Simulation summary

AlHCl adsorbed on Ru(0001) | rev-vdW-DF2 (remark: this method missed its lab check) | energy of formation from Al(s) and HCl(g) -3.21 eV
single gas-phase pair of neutral Cl and Xe atoms, putative electronic ground state | scalar-relativistic r²SCAN | HOMO energy at 0.6 Å -3.82 eV | HOMO energy at 0.7 Å -3.79 eV | HOMO energy at 0.8 Å -2.82 eV | HOMO energy at 0.9 Å -4.46 eV | HOMO energy at 1 Å -3.01 eV | HOMO energy at 1.1 Å -1.97 eV
SiI(ads) + H(ads) → HI(ads) + Si(ads) on Si-terminated TaSi2(10-12) | harmonic transition-state theory on r²SCAN+rVV10//rev-vdW-DF2 (remark: the same calculation in rev-vdW-DF2 missed its lab check on barriers; the saddle is mainly another motion than the bond's breaking) | log10(kf/s⁻¹) at 200 °C, per site at unit coverages -7.8 | log10(kf/s⁻¹) at 300 °C, per site at unit coverages -3.9 | log10(kf/s⁻¹) at 400 °C, per site at unit coverages -1.1 | 300 °C reverse rate constant per site at unit coverages, log10(k/s⁻¹) 8.8
As on the Si site at the (114)[1-10] symmetric tilt grain boundary in C11b WSi2, on the Si site under the strongest compression, 1 solute/0.82 nm² | DFT (r2SCAN) (remark: not checked against measurements) | impurity segregation energy with respect to a substitutional lattice site in bulk WSi2 (negative if bound) 0.03 eV
single gas-phase pair of neutral N and K atoms, lowest-energy electronic solution found, vs. two non-interacting atoms | scalar-relativistic LDA (remark: not checked against measurements) | energy relative to the separated atoms at R = 0.1 Å 9881.7 eV | energy relative to the separated atoms at R = 0.125 Å 6943.9 eV | energy relative to the separated atoms at R = 0.15 Å 5132.5 eV | energy relative to the separated atoms at R = 0.2 Å 3053.8 eV | energy relative to the separated atoms at R = 0.25 Å 1932.6 eV | energy relative to the separated atoms at R = 0.3 Å 1281.0 eV
nitrogen substituting for oxygen in amorphous indium gallium oxide with In:Ga = 2:1, O site originally coordinated by two Ga (1.86, 1.94 Å) and one In (2.26 Å), Fermi level at the CBM, referenced to ½N2 and ½O2 | DD-PBE0 (remark: a learned potential made the glass; not checked against measurements, and a related check on crystals missed; a single hole may be bound too weakly; one site in one model) | formation energy of the defect in the 0 charge state 4.78 eV
a-In–Ga–Zn–O with cation ratio In:Ga:Zn = 2:1:1, In atom (bonded to 6 O; 3.84 Å from the defect) at an O vacancy holding one H (charge -1; as H on metal; the missing O was bonded to 1 In, 1 Ga and 1 Zn; nearest metals Zn at 1.9 Å, In at 2.2 Å, Ga at 2.4 Å, Ga at 3.0 Å and Ga at 3.4 Å) | LAK on r²SCAN geometries (remark: such values missed their lab check, which had only other elements; a learned potential made the glass; metals trap two of the electrons, and in HSE06 such forms are almost never as stable as charge +1; includes a lasting rearrangement of the glass) | C_Q(¹¹⁵In) -252 MHz
layered hexagonal AlN alloyed with Sc (25% of the cation sublattice), flat layers imposed, εxx = εyy = +3% referred to the wurtzite phase's (0001) plane, one SQS realization, Al36Sc12N48 | DFT-PBEsol (remark: not checked against measurements) | energy difference from the wurtzite film, E − E_film(wurtzite) 68.4 meV per formula unit